DFT results

With r2SCAN+rVV10, we obtain for C10H6N2O4S2 [P21/c, #14] an electron mass (along b) of 2.2 m_e and an electron mass (along c) of 11 m_e. With r2SCAN+rVV10, we obtain for the indium aluminum chloride InAl2Cl8 [C2/m, #12] an electron mass (along a) of 8.4 m_e and an electron mass (along b) of 39 m_e. With r2SCAN+rVV10, we obtain for Tl3GeTe3 [P-1] an electron mass (at 22° from [11−1]) of 0.24 m_e, an electron mass (at 17° from c) of 0.54 m_e and an electron mass (at 12° from [1−10]) of 0.81 m_e. With r2SCAN+rVV10, we obtain for the rubidium thallium magnesium bromide Rb3Tl3MgBr8 [R-3m, #166] an electron mass (in the ab plane) of 0.47 m_e and an electron mass (along c) of 0.81 m_e. Calculations on Hg2GeTe4 [I-4, #82] with r2SCAN+rVV10 yield an electron mass (in the ab plane) of 0.074 m_e and an electron mass (along c) of 0.096 m_e. Calculations on Cd4TeSeS2 [I-42m, #121] with r2SCAN+rVV10 yield an electron mass (in the ab plane) of 0.13 m_e and an electron mass (along c) of 0.12 m_e. Calculations on the rubidium palladium chromium sulfide Rb2PdCrS4 [Fddd, #70] with r2SCAN+rVV10 yield an electron mass (along b) of 3.5 m_e, an electron mass (along c) of 5.2 m_e and an electron mass (along a) of 9.4 m_e. Calculations on the potassium protactinium telluride K3PaTe4 [Cmmm, #65] with r2SCAN+rVV10 yield an electron mass (along c) of 3.1 m_e. Calculations on ZnV3(P2O7)2 [P21/c, #14] with r2SCAN+U yield an electron mass (at 2° from [10−1]) of 0.68 m_e, an electron mass (along b) of 0.72 m_e and an electron mass (at 16° from [101]) of 0.79 m_e. Calculations on C16H24N6O6S2 [P-1, #2] with r2SCAN+rVV10 yield an electron mass (at 22° from b) of 1.6 m_e, an electron mass (at 14° from c) of 3.0 m_e and an electron mass (at 4° from the normal to the bc plane) of 18 m_e. Calculations on the barium strontium antimonide Ba2SrSb2 [P21/c, #14] with r2SCAN+rVV10 yield an electron mass (along b) of 0.61 m_e, an electron mass (at 19° from [10−1]) of 0.99 m_e and an electron mass (at 6° from [101]) of 1.1 m_e. Calculations on SO2ClF [Pca21] with r2SCAN+rVV10 yield an electron mass (along a) of 1.2 m_e, an electron mass (along c) of 1.4 m_e and an electron mass (along b) of 2.6 m_e. With r2SCAN+U, we obtain for the sodium nickel oxide Na2NiO2 [Cmc21, #36] an electron mass (along a) of 0.91 m_e, an electron mass (along b) of 8.5 m_e and an electron mass (along c) of 14 m_e. Calculations on RbAuUSeS2 [Cmcm, #63] with r2SCAN+rVV10 yield an electron mass (along a) of 2.0 m_e and an electron mass (along c) of 2.8 m_e. With r2SCAN+U, we obtain for NiWO4 (nickel tungsten oxide) [C2/m, #12] an electron mass (along c) of 0.98 m_e, an electron mass (normal to the bc plane) of 20 m_e and an electron mass (along b) of 22 m_e. With r2SCAN+rVV10, we obtain for C18H34N4O6 [P-1, #2] an electron mass (along a) of 1.9 m_e. With r2SCAN+rVV10, we obtain for the silver magnesium chloride Ag2MgCl6 [P21/c, #14] an electron mass (at 18° from [10−1]) of 1.8 m_e, an electron mass (along b) of 2.1 m_e and an electron mass (at 20° from [101]) of 24 m_e. With r2SCAN, we obtain for K4(H3PO4)(HSO4)2(SO4) [P1, #1] an electron mass (at 22° from [01−1]) of 0.53 m_e, an electron mass (at 23° from [1−1−1]) of 0.56 m_e and an electron mass (at 22° from [101]) of 0.58 m_e. With r2SCAN+rVV10, we obtain for C5H4O2N2 [P21/m] an electron mass (at 3° from c) of 2.0 m_e, an electron mass (along b) of 3.3 m_e and an electron mass (at 3° from the normal to the bc plane) of 23 m_e. Calculations on the silver ruthenium oxide Ag2RuO4 [Pnma, #62] with r2SCAN yield an electron mass (along a) of 1.3 m_e, an electron mass (along b) of 6.7 m_e and an electron mass (along c) of 10 m_e. With r2SCAN+rVV10, we obtain for the barium manganese selenide BaMnSe2 [P21/c, #14] an electron mass (along b) of 1.2 m_e, an electron mass (at 14° from c) of 1.7 m_e and an electron mass (at 14° from the normal to the bc plane) of 2.6 m_e. With r2SCAN+rVV10, we obtain for Ag2PtCl6 [R-3] an electron mass (in the ab plane) of 2.6 m_e and an electron mass (along c) of 1.5 m_e. Calculations on the potassium aluminum tin fluoride KAlSn2F8 [P-1, #2] with r2SCAN yield an electron mass (at 16° from c) of 0.68 m_e, an electron mass (at 23° from a) of 1.4 m_e and an electron mass (at 8° from the normal to the ac plane) of 2.1 m_e. Calculations on C15H10CsNO5 [P21] with r2SCAN+rVV10 yield an electron mass (along a) of 3.2 m_e and an electron mass (along b) of 5.0 m_e. Calculations on the calcium phosphide Ca5P3 [Pnma, #62] with r2SCAN+rVV10 yield an electron mass (along b) of 1.1 m_e, an electron mass (along a) of 1.4 m_e and an electron mass (along c) of 1.8 m_e. With r2SCAN, we obtain for SrO2 (strontium dioxide) [P42/mnm, #136] an electron mass (in the ab plane) of 0.58 m_e and an electron mass (along c) of 28 m_e. With r2SCAN+U, we obtain for the praseodymium cobalt platinum oxide Pr2CoPtO6 [P21/c, #14] an electron mass (along b) of 1.7 m_e, an electron mass (at 12° from a) of 2.5 m_e and an electron mass (at 12° from the normal to the ab plane) of 4.6 m_e. Calculations on Na2MgCrF7 [Imma] with r2SCAN+U yield an electron mass (along b) of 5.3 m_e, an electron mass (along c) of 24 m_e and an electron mass (along a) of 27 m_e. Calculations on the barium yttrium silver oxide BaYAgO3 [P21/m, #11] with r2SCAN yield an electron mass (at 17° from c) of 0.56 m_e, an electron mass (along b) of 0.89 m_e and an electron mass (at 17° from the normal to the bc plane) of 1.2 m_e. Calculations on AgInSiSe4 [I-4, #82] with r2SCAN+rVV10 yield an electron mass (in the ab plane) of 0.18 m_e and an electron mass (along c) of 0.35 m_e. Calculations on the barium strontium gold oxide BaSr4Au2O8 [I4/mmm, #139] with r2SCAN yield an electron mass (in the ab plane) of 0.44 m_e and an electron mass (along c) of 1.2 m_e. With r2SCAN, we obtain for Cu2GaAsSe4 [I-42m] an electron mass (in the ab plane) of 0.37 m_e and an electron mass (along c) of 3.5 m_e.